Crystal & Space group & Case & Method & Remark & Result \\
\hline
Y2ScInN4 & P2/m & - & PET-OMat-S (machine-learned potential) & - & Voigt–Reuss–Hill shear modulus 100.5 GPa; Hill Young's modulus EH 250.7 GPa; Poisson's ratio (Voigt–Reuss–Hill average) 0.247; longitudinal sound speed in the polycrystalline material 7.032 km/s; vt (polycrystal) 4.077 km/s; θD from elastic constants 565.6 K \\
Ga & Cmce & -0.5% biaxial strain in the (100) plane & GGA-PBE & doubtful: the k-mesh, or the interpolation on it, may be too coarse & E_strained − E_unstrained 0.292 meV per atom; mean in-plane normal stress in the tension-positive convention -0.519 GPa \\